First-principles data

optB88-vdW//r²SCAN+rVV10 predicts that HfI4 adsorbed on a full inhibitor layer of butanethiol (bound by BuSH → C4H9S* + ½ H2; 6.1 per nm²), less one molecule per cell, on clean Cu(111) (1.48 nm² cell) (remark: not checked against measurements) has an adsorption energy of the intact molecule, negative when bound of -0.83 eV.

ωB97M-V//r²SCAN+rVV10 gives chlorotrimethylsilane adsorbed on amorphous Si3N4 with 4.3 NH2 and 4.3 NH per nm² (1.16 nm² cell) (remark: not checked against measurements; one patch of a glass that a learned potential made; the slab has a lower form) an adsorption energy of the intact molecule, negative when bound of -0.61 eV.

HSE06-D3(BJ)//r²SCAN+rVV10 gives tetrakis(dimethylamido)hafnium adsorbed on a full inhibitor layer of trimethoxy(propyl)silane (bound by Si(nPr)(OMe)3 + H* → SiC5H13O2* + CH4O; 2.8 per nm²), less one molecule per cell, on a-SiO₂ (4.1 OH/nm²) (1.45 nm² cell) (remark: not checked against measurements; one patch of a glass that a learned potential made; the slab has a lower form) an adsorption energy of the intact molecule, negative when bound of -0.87 eV.

ωB97M-V//r²SCAN+rVV10 gives bis(dimethylamino)dimethylsilane adsorbed on amorphous WO₃ with 4.1 OH/nm² (model of the native oxide on W) (1.46 nm² cell) (remark: not checked against measurements; one patch of a glass that a learned potential made) an adsorption energy of the intact molecule, negative when bound of -1.29 eV.

optB88-vdW//r²SCAN+rVV10 gives MoOCl4 adsorbed on H-terminated 4H-SiC(0001) (one H per surface Si atom) (0.98 nm² cell) (remark: not checked against measurements; an electron probably moves on adsorption; on the hexagonally stacked one of this polytype's two terraces) an adsorption energy of the intact molecule, negative when bound of -0.54 eV.

optB88-vdW//r²SCAN+rVV10 gives MoCl5 adsorbed on a full inhibitor layer of trimethylamine (bound by NMe3 → C3H8N* + ½ H2; 3.4 per nm²) on bare W(110) (1.48 nm² cell) (remark: not checked against measurements) an adsorption energy of the intact molecule, negative when bound of -3.50 eV.

optB88-vdW//r²SCAN+rVV10 predicts that tetrakis(dimethylamido)hafnium adsorbed on a full inhibitor layer of aniline (bound by aniline + OH* → C6H6N* + H2O; 3.6 per nm²) on wurtzite-structure (B4) CoO(0001) with 5.7 bridging OH per nm², standing in for the native oxide of cobalt (1.40 nm² cell) (remark: not checked against measurements; this method nearly closes the oxide's gap) has an adsorption energy of the intact molecule, negative when bound of -1.03 eV.

r²SCAN+rVV10 predicts that bis(ethylbenzene)molybdenum adsorbed on clean Mo(110) (1.12 nm² cell) (remark: a structure isn't fully relaxed; crowded by its periodic images; the adsorbed molecule has a nearly broken bond) has an adsorption energy of the intact molecule, negative when bound of -4.01 eV.